Hg4SSe2Te [Amm2] by DFT-PBEsol => atomic volume 29.3 Å³/atom